First-principles data

amorphous SiO2 surface with an OH density of 4.1 nm⁻², tricarbonyl(trimethylenemethane)ruthenium adsorbed on a full inhibitor layer of butylphosphonic acid (bound by BuPO3H2 + OH* → PC4H10O3* + H2O; 3.4 per nm²), 1.45 nm² cell, gas at 10 Pa; transition-state theory on rev-vdW-DF2//r2SCAN+rVV10 (remark: not checked against measurements; one patch of a glass that a learned potential made; the slab has a lower form; with estimated vibrations); base-10 logarithm of the equilibrium fractional coverage of the intact adsorbate at 250 °C, without reactions -9.2